Simulation summary

intermetallic Mg₃Pd₃Sn [Cmmm, #65] by DFT (r2SCAN) → EFG Vzz (Sn) -7.57 ×10²¹ V/m², η of the EFG at Sn 0.51